Relaxed structures from a DFT study of the reaction O-H* + Ga(NMe2)3 → O-Ga(NMe2)2* + HNMe2 (first ligand exchange) on hydroxylated rutile SnO2(110), with 4.7 terminal OH and 4.7 bridging OH per nm²

They can include metastable forms and reference structures, such as a clean host or a free molecule. Learned potentials proposed many of the starting structures, and made any amorphous part.

A slab (C4GaH35N2O108Sn48), relaxed in r2SCAN+rVV10 with the first 90 atoms held:
198
Lattice="11.7086 0 0 4.0184 10.9974 0 0 0 32.5" pbc="T T F"
H 0.828 0.143 6.004
H 3.453 1.976 6.006
H 6.062 3.806 6
H 8.692 5.643 6.003
H 11.317 7.475 6.007
H 13.927 9.304 6.001
O 2.922 1.295 6.444
O 5.537 3.125 6.444
O 8.164 4.962 6.444
O 10.786 6.794 6.445
O 13.402 8.622 6.445
O 4.319 10.459 6.444
H 6.565 1.755 6.693
H 9.187 3.588 6.692
H 11.807 5.422 6.694
H 2.718 7.256 6.695
H 5.341 9.089 6.694
H 7.963 10.921 6.693
O 7.095 1.01 7.107
O 9.716 2.843 7.107
O 12.337 4.676 7.109
O 3.249 6.51 7.108
O 5.871 8.343 7.108
O 8.492 10.176 7.108
O 9.669 0.12 8.24
O 12.29 1.953 8.241
O 3.202 3.786 8.242
O 5.824 5.619 8.24
O 8.445 7.452 8.241
O 11.066 9.284 8.242
Sn 2.659 1.777 8.392
Sn 5.279 3.61 8.392
Sn 7.901 5.443 8.391
Sn 10.522 7.275 8.392
Sn 13.143 9.109 8.392
Sn 4.056 10.942 8.392
Sn 8.5 1.793 8.464
Sn 11.122 3.626 8.466
Sn 2.034 5.459 8.466
Sn 4.655 7.292 8.465
Sn 7.277 9.125 8.466
Sn 9.898 10.958 8.466
O 4.719 1.633 8.638
O 7.339 3.466 8.635
O 9.961 5.299 8.638
O 12.582 7.132 8.639
O 3.494 8.965 8.635
O 6.116 10.798 8.637
O 7.262 0.776 9.745
O 9.883 2.609 9.745
O 12.504 4.442 9.746
O 3.417 6.274 9.745
O 6.038 8.107 9.745
O 8.659 9.94 9.746
O 11.658 0.071 10.449
O 2.571 1.904 10.45
O 5.192 3.738 10.449
O 7.813 5.571 10.449
O 10.434 7.403 10.45
O 13.055 9.236 10.45
Sn 1.314 0.911 11.747
O 5.114 1.058 11.712
Sn 3.936 2.744 11.747
O 7.735 2.891 11.712
Sn 6.556 4.577 11.747
O 10.356 4.724 11.713
Sn 9.178 6.41 11.747
O 12.977 6.557 11.713
Sn 11.799 8.243 11.747
O 3.89 8.39 11.713
Sn 14.42 10.076 11.748
O 6.511 10.223 11.714
Sn 7.173 0.905 11.802
Sn 9.794 2.737 11.802
Sn 12.415 4.57 11.802
Sn 3.328 6.403 11.802
Sn 5.949 8.236 11.802
Sn 8.57 10.069 11.803
O 9.226 0.759 11.857
O 11.847 2.592 11.857
O 2.76 4.425 11.858
O 5.381 6.258 11.858
O 8.002 8.091 11.858
O 10.623 9.924 11.857
O 2.657 1.782 13.054
O 5.278 3.615 13.054
O 7.899 5.448 13.054
O 10.52 7.281 13.055
O 13.141 9.114 13.055
O 4.054 10.947 13.054
O 7.119 0.977 13.847
O 9.746 2.813 13.845
O 12.374 4.63 13.85
O 3.283 6.459 13.849
O 5.905 8.296 13.843
O 8.523 10.146 13.847
O 9.644 0.167 15.039
O 11.03 9.33 15.039
Sn 11.692 0.013 15.105
Sn 2.605 1.845 15.103
Sn 8.468 1.845 15.148
O 12.262 1.993 15.06
Sn 5.23 3.682 15.098
O 3.174 3.824 15.066
Sn 7.857 5.518 15.099
O 5.8 5.664 15.059
Sn 4.618 7.341 15.148
Sn 10.48 7.352 15.116
O 8.425 7.5 15.058
Sn 7.246 9.178 15.131
Sn 13.092 9.18 15.094
Sn 5.843 0.011 15.163
O 4.664 1.695 15.189
O 7.29 3.534 15.19
Sn 11.091 3.68 15.155
O 9.915 5.368 15.19
Sn 13.709 5.509 15.161
O 12.532 7.189 15.169
O 3.449 9.024 15.167
O 6.061 10.857 15.188
O 7.204 0.862 16.447
O 9.829 2.695 16.444
O 5.986 8.206 16.436
O 12.45 4.525 16.462
O 3.359 6.364 16.46
O 8.569 10.03 16.462
O 13.024 9.272 17.113
O 11.616 0.092 17.166
O 2.519 1.922 17.168
O 5.145 3.797 17.151
O 7.789 5.648 17.154
O 10.428 7.479 17.186
O 5.061 1.122 18.273
O 7.683 2.953 18.273
O 10.313 4.783 18.279
O 12.957 6.603 18.347
O 3.874 8.438 18.34
Sn 3.9 2.781 18.426
Sn 6.54 4.616 18.415
Sn 9.172 6.464 18.437
O 6.443 10.245 18.448
Sn 1.248 0.944 18.453
Sn 7.132 0.963 18.504
Sn 9.745 2.811 18.498
Sn 12.374 4.636 18.526
Sn 3.287 6.467 18.523
Sn 5.916 8.269 18.47
Sn 11.818 8.315 18.505
Sn 8.531 10.14 18.521
Sn 14.346 10.104 18.453
O 9.195 0.832 18.617
O 5.391 6.286 18.586
O 10.579 9.967 18.613
O 11.819 2.633 18.652
O 2.74 4.445 18.651
O 7.972 8.128 18.703
O 13.14 9.156 19.746
O 2.671 1.751 19.802
O 5.309 3.58 19.791
O 7.936 5.412 19.792
O 10.55 7.235 19.825
O 4.034 10.943 19.794
H 5.842 2.836 20.195
H 8.464 4.67 20.202
H 11.075 6.489 20.232
H 3.18 1.027 20.253
O 6.874 1.422 20.466
O 9.479 3.249 20.469
O 12.08 5.037 20.488
O 3.381 6.686 20.53
O 8.41 10.652 20.482
O 5.529 8.378 20.588
H 4.913 7.612 20.724
H 6.264 0.764 20.837
H 8.866 2.601 20.846
H 11.478 4.37 20.85
H 2.989 5.915 20.956
H 8.006 9.961 21.018
H 14.117 8.828 21.241
Ga 4.662 9.94 21.209
H 9.617 0.097 21.515
H 0.722 1.699 21.972
N 14.641 9.306 22.001
C 13.825 10.479 22.391
N 5.724 10.879 22.353
C 1.415 1.258 22.693
H 2.328 1.869 22.676
H 3.718 7.532 22.813
H 12.868 10.144 22.796
H 6.835 9.209 22.969
H 10.342 0.059 23.146
C 3.148 8.398 23.142
C 6.649 10.246 23.263
H 7.615 10.772 23.27
H 13.898 8.061 23.542
H 0.973 1.355 23.699
H 3.696 8.928 23.922
H 6.282 10.237 24.302

A slab (C4GaH35N2O108Sn48), relaxed in r2SCAN+rVV10 with the first 90 atoms held:
198
Lattice="11.7086 0 0 4.0184 10.9974 0 0 0 32.5" pbc="T T F"
H 0.828 0.143 6.004
H 3.453 1.976 6.006
H 6.062 3.806 6
H 8.692 5.643 6.003
H 11.317 7.475 6.007
H 13.927 9.304 6.001
O 2.922 1.295 6.444
O 5.537 3.125 6.444
O 8.164 4.962 6.444
O 10.786 6.794 6.445
O 13.402 8.622 6.445
O 4.319 10.459 6.444
H 6.565 1.755 6.693
H 9.187 3.588 6.692
H 11.807 5.422 6.694
H 2.718 7.256 6.695
H 5.341 9.089 6.694
H 7.963 10.921 6.693
O 7.095 1.01 7.107
O 9.716 2.843 7.107
O 12.337 4.676 7.109
O 3.249 6.51 7.108
O 5.871 8.343 7.108
O 8.492 10.176 7.108
O 9.669 0.12 8.24
O 12.29 1.953 8.241
O 3.202 3.786 8.242
O 5.824 5.619 8.24
O 8.445 7.452 8.241
O 11.066 9.284 8.242
Sn 2.659 1.777 8.392
Sn 5.279 3.61 8.392
Sn 7.901 5.443 8.391
Sn 10.522 7.275 8.392
Sn 13.143 9.109 8.392
Sn 4.056 10.942 8.392
Sn 8.5 1.793 8.464
Sn 11.122 3.626 8.466
Sn 2.034 5.459 8.466
Sn 4.655 7.292 8.465
Sn 7.277 9.125 8.466
Sn 9.898 10.958 8.466
O 4.719 1.633 8.638
O 7.339 3.466 8.635
O 9.961 5.299 8.638
O 12.582 7.132 8.639
O 3.494 8.965 8.635
O 6.116 10.798 8.637
O 7.262 0.776 9.745
O 9.883 2.609 9.745
O 12.504 4.442 9.746
O 3.417 6.274 9.745
O 6.038 8.107 9.745
O 8.659 9.94 9.746
O 11.658 0.071 10.449
O 2.571 1.904 10.45
O 5.192 3.738 10.449
O 7.813 5.571 10.449
O 10.434 7.403 10.45
O 13.055 9.236 10.45
Sn 1.314 0.911 11.747
O 5.114 1.058 11.712
Sn 3.936 2.744 11.747
O 7.735 2.891 11.712
Sn 6.556 4.577 11.747
O 10.356 4.724 11.713
Sn 9.178 6.41 11.747
O 12.977 6.557 11.713
Sn 11.799 8.243 11.747
O 3.89 8.39 11.713
Sn 14.42 10.076 11.748
O 6.511 10.223 11.714
Sn 7.173 0.905 11.802
Sn 9.794 2.737 11.802
Sn 12.415 4.57 11.802
Sn 3.328 6.403 11.802
Sn 5.949 8.236 11.802
Sn 8.57 10.069 11.803
O 9.226 0.759 11.857
O 11.847 2.592 11.857
O 2.76 4.425 11.858
O 5.381 6.258 11.858
O 8.002 8.091 11.858
O 10.623 9.924 11.857
O 2.657 1.782 13.054
O 5.278 3.615 13.054
O 7.899 5.448 13.054
O 10.52 7.281 13.055
O 13.141 9.114 13.055
O 4.054 10.947 13.054
O 9.743 2.811 13.849
O 12.37 4.628 13.847
O 3.285 6.462 13.846
O 5.905 8.296 13.843
O 8.525 10.146 13.847
O 7.121 0.977 13.851
O 9.644 0.166 15.04
O 11.031 9.331 15.04
Sn 11.692 0.012 15.103
Sn 2.604 1.846 15.1
O 12.26 1.992 15.06
Sn 5.232 3.681 15.099
O 3.177 3.825 15.061
Sn 7.858 5.516 15.099
Sn 13.71 5.509 15.147
O 5.801 5.664 15.056
Sn 4.62 7.341 15.148
Sn 10.479 7.354 15.115
O 8.423 7.498 15.059
Sn 7.245 9.177 15.13
Sn 13.091 9.181 15.094
Sn 5.846 0.015 15.169
O 4.663 1.696 15.187
Sn 8.468 1.843 15.159
O 7.29 3.533 15.192
Sn 11.086 3.678 15.158
O 9.916 5.369 15.188
O 12.532 7.189 15.17
O 3.448 9.022 15.167
O 6.061 10.857 15.187
O 12.459 4.525 16.449
O 5.982 8.207 16.44
O 7.202 0.867 16.46
O 9.823 2.7 16.456
O 3.36 6.358 16.455
O 8.572 10.02 16.457
O 13.022 9.276 17.116
O 11.614 0.088 17.162
O 2.516 1.928 17.161
O 5.153 3.797 17.154
O 7.789 5.64 17.155
O 10.424 7.484 17.185
O 5.049 1.113 18.242
O 7.692 2.954 18.312
O 10.335 4.803 18.253
O 3.861 8.433 18.344
Sn 1.248 0.947 18.443
Sn 3.904 2.774 18.419
Sn 6.545 4.612 18.427
Sn 9.167 6.462 18.434
O 12.967 6.61 18.353
O 6.441 10.247 18.435
Sn 7.125 0.968 18.53
Sn 9.747 2.816 18.522
Sn 12.374 4.634 18.501
Sn 3.289 6.464 18.511
Sn 5.907 8.275 18.477
Sn 11.813 8.318 18.5
Sn 8.528 10.136 18.511
Sn 14.341 10.114 18.454
O 9.189 0.834 18.626
O 11.826 2.637 18.63
O 5.395 6.286 18.588
O 10.576 9.964 18.614
O 2.738 4.441 18.656
O 7.963 8.125 18.707
O 13.148 9.139 19.747
O 2.669 1.753 19.796
O 5.297 3.583 19.798
O 7.945 5.403 19.793
O 10.54 7.244 19.824
O 4.033 10.958 19.783
H 3.173 1.025 20.247
H 5.826 2.822 20.202
H 8.475 4.651 20.204
H 11.048 6.493 20.233
O 6.738 1.4 20.462
O 9.507 3.293 20.469
O 11.998 4.978 20.475
O 8.393 10.65 20.471
O 3.427 6.565 20.554
O 5.474 8.396 20.589
H 4.815 7.652 20.687
H 6.085 0.746 20.766
H 10.341 3.683 20.778
H 3.787 5.711 20.829
H 12.815 5.216 20.93
H 8.016 9.952 21.017
H 14.018 9.021 21.229
Ga 4.644 9.974 21.219
H 9.698 0.321 21.53
H 0.765 1.733 22.007
N 14.584 9.443 21.999
C 13.859 10.676 22.397
N 5.735 10.889 22.355
C 1.466 1.273 22.707
H 2.393 1.861 22.668
H 3.462 7.582 22.774
H 12.879 10.412 22.8
H 6.838 9.198 22.926
C 14.715 8.505 23.127
H 10.416 0.208 23.157
C 6.678 10.236 23.232
H 7.652 10.748 23.216
H 13.732 8.279 23.546
H 1.055 1.376 23.725
H 3.628 8.956 23.903
H 6.341 10.224 24.282

A slab (C4GaH35N2O108Sn48), relaxed in r2SCAN+rVV10 with the first 90 atoms held:
198
Lattice="11.7086 0 0 4.0184 10.9974 0 0 0 32.5" pbc="T T F"
H 0.828 0.143 6.003
H 3.453 1.976 6.006
H 6.062 3.806 6
H 8.692 5.643 6.003
H 11.317 7.475 6.007
H 13.927 9.304 6.001
O 2.922 1.295 6.444
O 5.537 3.125 6.444
O 8.164 4.962 6.444
O 10.786 6.794 6.445
O 13.402 8.622 6.445
O 4.319 10.459 6.444
H 6.565 1.755 6.693
H 9.187 3.588 6.692
H 11.807 5.422 6.694
H 2.718 7.256 6.695
H 5.341 9.089 6.694
H 7.963 10.921 6.693
O 7.095 1.01 7.107
O 9.716 2.843 7.107
O 12.337 4.676 7.109
O 3.249 6.51 7.108
O 5.871 8.343 7.108
O 8.492 10.176 7.108
O 9.669 0.12 8.24
O 12.29 1.953 8.241
O 3.202 3.786 8.242
O 5.824 5.618 8.24
O 8.445 7.452 8.241
O 11.066 9.284 8.242
Sn 2.659 1.777 8.392
Sn 5.279 3.61 8.392
Sn 7.901 5.443 8.391
Sn 10.522 7.275 8.392
Sn 13.143 9.109 8.392
Sn 4.056 10.942 8.392
Sn 8.5 1.793 8.464
Sn 11.122 3.626 8.466
Sn 2.034 5.459 8.466
Sn 4.655 7.292 8.465
Sn 7.277 9.125 8.466
Sn 9.898 10.958 8.466
O 4.719 1.633 8.638
O 7.339 3.466 8.635
O 9.961 5.299 8.638
O 12.582 7.132 8.638
O 3.494 8.965 8.635
O 6.116 10.798 8.637
O 7.262 0.776 9.745
O 9.883 2.609 9.745
O 12.504 4.442 9.746
O 3.417 6.274 9.746
O 6.038 8.107 9.745
O 8.659 9.94 9.746
O 11.658 0.071 10.449
O 5.192 3.738 10.449
O 7.813 5.57 10.449
O 2.571 1.904 10.45
O 10.434 7.403 10.45
O 13.056 9.236 10.45
Sn 1.314 0.911 11.747
O 5.114 1.058 11.712
Sn 3.936 2.744 11.747
O 7.735 2.891 11.712
Sn 6.556 4.577 11.747
O 10.356 4.724 11.713
Sn 9.178 6.41 11.747
O 12.977 6.557 11.713
Sn 11.799 8.243 11.747
O 3.89 8.39 11.713
Sn 14.42 10.076 11.748
O 6.511 10.223 11.714
Sn 7.173 0.904 11.802
Sn 9.794 2.737 11.802
Sn 12.415 4.57 11.802
Sn 3.328 6.403 11.802
Sn 5.949 8.236 11.802
Sn 8.57 10.069 11.802
O 9.226 0.759 11.857
O 11.847 2.592 11.857
O 2.76 4.425 11.858
O 5.381 6.258 11.858
O 8.002 8.091 11.858
O 10.623 9.924 11.857
O 2.657 1.782 13.054
O 5.278 3.615 13.054
O 7.899 5.448 13.054
O 10.52 7.28 13.054
O 13.141 9.114 13.054
O 4.054 10.947 13.054
O 7.122 0.966 13.841
O 9.75 2.807 13.842
O 12.38 4.638 13.85
O 3.29 6.46 13.856
O 5.91 8.293 13.856
O 8.521 10.119 13.85
Sn 5.836 0.008 15.142
Sn 11.702 0.007 15.102
O 9.644 0.163 15.057
Sn 2.606 1.846 15.1
Sn 8.468 1.839 15.13
O 12.26 1.993 15.056
Sn 5.233 3.676 15.092
Sn 11.098 3.679 15.139
O 3.176 3.83 15.079
Sn 7.856 5.511 15.101
O 5.804 5.655 15.074
Sn 10.477 7.347 15.099
O 8.423 7.489 15.075
Sn 13.102 9.178 15.106
O 11.044 9.328 15.077
O 4.663 1.694 15.173
O 7.295 3.526 15.181
O 9.913 5.36 15.192
Sn 13.713 5.515 15.171
O 12.532 7.195 15.177
Sn 4.629 7.341 15.166
O 3.449 9.024 15.177
Sn 7.238 9.168 15.175
O 6.068 10.857 15.177
O 7.179 0.892 16.432
O 9.817 2.708 16.431
O 12.419 4.543 16.465
O 3.354 6.383 16.468
O 5.979 8.185 16.481
O 8.603 10.031 16.458
O 5.189 3.75 17.148
O 11.639 0.096 17.157
O 2.525 1.939 17.154
O 7.798 5.599 17.174
O 10.425 7.424 17.165
O 13.059 9.266 17.165
O 5.073 1.109 18.292
O 12.927 6.605 18.278
O 6.456 10.264 18.311
Sn 3.902 2.781 18.411
O 7.733 2.967 18.4
Sn 6.519 4.617 18.428
Sn 9.165 6.448 18.439
Sn 11.791 8.286 18.43
O 3.879 8.464 18.394
O 9.154 0.75 18.496
Sn 1.279 0.933 18.455
Sn 7.114 0.963 18.473
Sn 9.778 2.738 18.461
Sn 12.385 4.633 18.532
O 10.275 4.733 18.461
Sn 3.283 6.473 18.53
Sn 8.524 10.127 18.516
Sn 14.42 10.124 18.476
O 11.835 2.643 18.596
O 2.764 4.455 18.598
O 5.346 6.267 18.613
O 8.025 8.123 18.591
Sn 5.931 8.281 18.569
O 10.608 9.95 18.653
O 11.611 0.192 19.821
O 2.715 1.73 19.775
O 5.306 3.571 19.792
O 7.851 5.512 19.817
O 10.568 7.229 19.813
O 13.181 9.062 19.803
H 3.249 0.979 20.178
H 5.832 2.834 20.204
H 13.709 8.314 20.219
H 11.074 6.513 20.267
H 8.277 4.915 20.445
O 6.932 1.434 20.452
O 9.645 2.454 20.545
O 12.293 5.001 20.497
O 2.964 6.888 20.48
O 5.99 8.513 20.539
O 8.261 10.589 20.47
H 8.745 2.1 20.713
H 2.348 6.216 20.82
H 6.413 0.763 20.918
H 7.68 9.916 20.864
H 12.244 4.138 20.98
H 5.243 8.072 20.961
Ga 10.977 1.237 21.314
H 12.323 10.824 21.602
N 12.132 2.533 22.043
H 2.131 1.278 22.058
N 10.148 0.127 22.545
H 2.437 2.948 22.538
C 12.848 10.548 22.512
C 1.713 2.125 22.598
H 10.47 3.695 22.633
H 12.882 9.45 22.552
C 11.418 3.34 23.038
H 12.018 4.22 23.302
H 12.252 10.885 23.376
H 15.088 9.57 23.644
H 0.204 0.129 23.683
H 1.63 1.839 23.657
C 14.945 10.661 23.668
H 11.214 2.788 23.969
H 14.447 10.899 24.621

A slab (C4GaH35N2O108Sn48), relaxed in r2SCAN+rVV10 with the first 90 atoms held:
198
Lattice="11.7086 0 0 4.0184 10.9974 0 0 0 32.5" pbc="T T F"
H 0.828 0.143 6.004
H 3.453 1.976 6.006
H 6.062 3.806 6
H 8.692 5.643 6.003
H 11.317 7.475 6.007
H 13.927 9.304 6.001
O 2.922 1.295 6.444
O 5.537 3.125 6.444
O 8.164 4.962 6.444
O 10.786 6.794 6.445
O 13.402 8.622 6.445
O 4.319 10.459 6.444
H 6.565 1.755 6.693
H 9.187 3.588 6.692
H 11.807 5.422 6.694
H 2.718 7.256 6.695
H 5.341 9.089 6.694
H 7.963 10.921 6.693
O 7.095 1.01 7.107
O 9.716 2.843 7.107
O 12.337 4.676 7.109
O 3.249 6.51 7.108
O 5.871 8.343 7.108
O 8.492 10.176 7.108
O 9.669 0.12 8.24
O 12.29 1.953 8.241
O 3.202 3.786 8.242
O 5.824 5.619 8.24
O 8.445 7.452 8.241
O 11.066 9.284 8.242
Sn 2.659 1.777 8.392
Sn 5.279 3.61 8.392
Sn 7.901 5.443 8.391
Sn 10.522 7.275 8.392
Sn 13.143 9.109 8.392
Sn 4.056 10.942 8.392
Sn 8.5 1.793 8.464
Sn 11.122 3.626 8.466
Sn 2.034 5.459 8.466
Sn 4.655 7.292 8.465
Sn 7.277 9.125 8.466
Sn 9.898 10.958 8.466
O 4.719 1.633 8.638
O 7.339 3.466 8.635
O 9.961 5.299 8.638
O 12.582 7.132 8.639
O 3.494 8.965 8.635
O 6.116 10.798 8.637
O 7.262 0.776 9.745
O 9.883 2.609 9.745
O 12.504 4.442 9.746
O 3.417 6.274 9.745
O 6.038 8.107 9.745
O 8.659 9.94 9.746
O 11.658 0.071 10.449
O 2.571 1.904 10.45
O 5.192 3.738 10.449
O 7.813 5.571 10.449
O 10.434 7.403 10.45
O 13.055 9.236 10.45
Sn 1.314 0.911 11.747
O 5.114 1.058 11.712
Sn 3.936 2.744 11.747
O 7.735 2.891 11.712
Sn 6.556 4.577 11.747
O 10.356 4.724 11.713
Sn 9.178 6.41 11.747
O 12.977 6.557 11.713
Sn 11.799 8.243 11.747
O 3.89 8.39 11.713
Sn 14.42 10.076 11.748
O 6.511 10.223 11.714
Sn 7.173 0.905 11.802
Sn 9.794 2.737 11.802
Sn 12.415 4.57 11.802
Sn 3.328 6.403 11.802
Sn 5.949 8.236 11.802
Sn 8.57 10.069 11.803
O 9.226 0.759 11.857
O 11.847 2.592 11.857
O 2.76 4.425 11.858
O 5.381 6.258 11.858
O 8.002 8.091 11.858
O 10.623 9.924 11.857
O 2.657 1.782 13.054
O 5.278 3.615 13.054
O 7.899 5.448 13.054
O 10.52 7.281 13.055
O 13.141 9.114 13.055
O 4.054 10.947 13.054
O 7.116 0.977 13.848
O 9.741 2.816 13.847
O 12.358 4.646 13.845
O 3.28 6.464 13.842
O 5.907 8.3 13.843
O 8.534 10.134 13.85
O 9.641 0.166 15.032
O 12.263 2.003 15.029
O 5.796 5.664 15.049
O 8.42 7.496 15.046
Sn 11.697 0.019 15.1
Sn 2.6 1.844 15.115
Sn 8.467 1.845 15.149
Sn 5.225 3.681 15.096
O 3.168 3.824 15.062
Sn 7.852 5.517 15.099
Sn 13.703 5.51 15.141
Sn 4.624 7.345 15.139
Sn 10.474 7.352 15.099
Sn 7.247 9.177 15.142
Sn 13.101 9.19 15.112
O 11.043 9.331 15.07
Sn 5.842 0.013 15.165
O 4.66 1.695 15.192
O 7.286 3.533 15.194
Sn 11.087 3.677 15.157
O 9.91 5.366 15.193
O 12.532 7.202 15.2
O 3.448 9.022 15.169
O 6.071 10.856 15.172
O 7.211 0.855 16.445
O 3.359 6.356 16.432
O 5.987 8.194 16.446
O 9.83 2.686 16.45
O 12.448 4.536 16.452
O 8.589 10.008 16.466
O 11.636 0.124 17.125
O 5.13 3.806 17.146
O 2.493 1.92 17.185
O 7.763 5.659 17.157
O 10.384 7.478 17.16
O 13.063 9.311 17.18
O 5.061 1.12 18.216
O 7.69 2.962 18.259
O 10.297 4.79 18.274
O 12.944 6.626 18.302
O 3.863 8.431 18.313
Sn 3.887 2.777 18.417
Sn 6.525 4.613 18.417
Sn 9.149 6.457 18.441
Sn 11.783 8.308 18.416
O 6.467 10.234 18.43
Sn 1.235 0.932 18.523
Sn 7.117 0.986 18.498
Sn 9.753 2.798 18.51
Sn 12.36 4.648 18.51
Sn 3.285 6.457 18.467
Sn 5.898 8.285 18.491
Sn 8.534 10.141 18.526
Sn 14.439 10.164 18.497
O 11.821 2.668 18.65
O 5.36 6.281 18.602
O 10.606 9.964 18.635
O 9.169 0.812 18.65
O 2.733 4.467 18.658
O 7.965 8.122 18.74
O 2.706 1.758 19.819
O 5.3 3.575 19.778
O 7.922 5.402 19.799
O 10.568 7.246 19.789
O 13.154 9.076 19.812
O 4.051 10.951 19.775
H 3.266 1.031 20.219
H 5.836 2.822 20.18
H 8.451 4.647 20.198
H 11.101 6.493 20.191
H 13.663 8.337 20.226
O 6.801 1.446 20.447
O 9.477 3.285 20.464
O 12.091 5.117 20.467
O 3.146 6.933 20.463
O 8.428 10.745 20.452
O 5.491 8.186 20.606
H 4.628 7.68 20.669
H 6.147 0.803 20.775
H 8.954 2.594 20.895
H 11.53 4.438 20.869
H 2.757 6.212 20.975
H 8.125 10.066 21.106
H 7.808 7.258 21.513
H 14.687 9.744 21.627
H 9.31 8.047 21.998
Ga 5.781 9.194 22.106
C 8.276 7.848 22.3
N 7.565 9.11 22.495
H 10.615 0.208 22.594
C 14.823 10.125 22.633
N 4.452 9.84 23.111
H 8.296 7.248 23.219
H 14.074 9.666 23.292
H 9.219 10.12 23.291
C 8.167 9.93 23.535
H 7.663 10.896 23.605
C 4.707 10.37 24.436
H 0.601 0.468 24.458
H 8.138 9.447 24.521
H 5.702 10.097 24.786
H 3.979 9.964 25.149
